When a N monovacancy (V_{N}) in Mg2N3Nb in C2/c (site 8f at 0.16 0.43 0.07) is calculated with r²SCAN with HSE06 band edges (remark: further charges may be stable), the (3+/2+) level relative to the valence band maximum is 0.35 eV, the (3+/2+) level's depth below the conduction band minimum is 1.96 eV, the (2+/+) level relative to the valence band maximum is 0.93 eV and the (2+/+) level's depth below the conduction band minimum is 1.38 eV.
We ran HSE06 hybrid DFT on a H interstitial defect (H_{i}) in F2Ge2Ho3LiO8 in C2/c (remark: 4f levels left out) and found that its (+/−) level relative to the valence band maximum is 4.25 eV and its (+/−) level's depth below the conduction band minimum is 1.93 eV.
We ran r²SCAN with HSE06 band edges on interstitial H in SrB2O4 in Pbcn and found that its (+/−) level relative to the valence band maximum is 3.96 eV and its (+/−) level's depth below the conduction band minimum is 2.87 eV.
We ran PBE0 on N on the B site (N_{B}) in h-boron nitride (remark: N_B(+2) may not be converged) and found that its (2+/+) level relative to the valence band maximum is 0.58 eV.
We ran HSE06 hybrid DFT on a Ti interstitial defect (Ti_{i}) in disilicon dinitride oxide (Si2ON2) in Cmc21 and found that its (3+/2+) level relative to the valence band maximum is 0.68 eV, its (3+/2+) level's depth below the conduction band minimum is 5.91 eV, its (2+/+) level relative to the valence band maximum is 3.72 eV, its (2+/+) level's depth below the conduction band minimum is 2.87 eV, its (+/0) level relative to the valence band maximum is 4.77 eV and its (+/0) level's depth below the conduction band minimum is 1.82 eV.
We ran HSE06 hybrid DFT on Cu-site Ho in chalcopyrite CuBS2 (remark: further charges may be stable; 4f levels left out) and found that its (2+/0) level relative to the valence band maximum is 1.73 eV and its (2+/0) level's depth below the conduction band minimum is 1.04 eV.
We ran HSE06 hybrid DFT on a C-on-N substitution (C_{N}) in GaLa2N3 in C2/c (site 4e at 0 0.99 0.25) and found that its (3+/0) level relative to the valence band maximum is 0.93 eV, its (3+/0) level's depth below the conduction band minimum is 1.70 eV, its (0/−) level relative to the valence band maximum is 0.95 eV and its (0/−) level's depth below the conduction band minimum is 1.68 eV.
When a S-on-N substitution (S_{N}) in K-phase NO2SiY in C2/c (site 8f at 0.1 0.34 0.12) is calculated with r²SCAN with HSE06 band edges (remark: further charges may be stable; By its imaginary polar vibration the perfect crystal would distort at 0 K, and these numbers are for the undistorted form), the (+/−) level relative to the valence band maximum is 4.15 eV, the (+/−) level's depth below the conduction band minimum is 1.62 eV, the (−/3−) level relative to the valence band maximum is 4.92 eV and the (−/3−) level's depth below the conduction band minimum is 0.85 eV.